crystal; symmetry; method; remark; formation energy [eV/atom]
VCr2AlO6; R3; r²SCAN; "not the ground state; doubtful: it includes the strain energy of another functional's geometry"; -2.67
Ba3LaNiO6; R-3c; PBE+U; -; -2.72
AuGaSeTe; R3m; r2SCAN+D3(BJ); -; -0.13
Na3AlGeSe; Ima2; GGA-PBEsol; -; -0.45
HgAlInO2Se2; C2; SevenNet-l3i5 (machine-learned potential); -; -1.04
Li2CuSb; Fm-3m; GGA-PBE; -; -0.30
Ga2AlBi3; P-3m1; GGA-PBE; -; 0.13
Ni4MgSi; P-6m2; SevenNet-l3i5 (machine-learned potential); -; -0.31
NaIF2; R-3m; SevenNet-0 (machine-learned potential); -; -1.70
ThOs2Ge2; I4/mmm; SevenNet-0 (machine-learned potential); -; -0.47
CuSnAl4O8; C2/m; GGA-PBEsol; -; -2.26
Ta4Nb2C3N3; P-62m; PBE+rVV10L; -; -0.78